DFT results

Crystal & Symmetry & Method & Crystallographic density D_x [g/cc] & Decomposition energy ΔE_d (compound minus competing phases) [meV per atom] \\
\hline
Zn2Ir3Ge & P-3m1 & r2SCAN & 15.82 & -5 \\